Computed values

CdMnO2 (space group R-3m, #166) / r2SCAN+U / bulk modulus 155 GPa
Na3LaAs2 (space group P-3m1, #164) / DFT-r2SCAN / bulk modulus 43 GPa
CrO(PO4) (space group P4/n, #85) / DFT-r2SCAN / bulk modulus 39 GPa
La6NiW2O13Cl5 (space group P-1) / r2SCAN+rVV10 / bulk modulus 103 GPa
Sc4Zr2SiN8 (space group C2/m, #12) / DFT-r2SCAN / bulk modulus 214 GPa
Sr3Ge2As4 (space group C2/c) / DFT-r2SCAN / bulk modulus 46 GPa
ordered MgTe0.2Se0.6S0.2 (space group P21, #4) / DFT-r2SCAN / bulk modulus 48 GPa
wurtzite aluminum monophosphide / DFT-r2SCAN / bulk modulus 90 GPa [expt.: AlP (F-43m): bulk modulus = 95 GPa]